crystal; functional; formation energy [eV per atom]
1T-MnLi2O2; r²SCAN+U; -2.0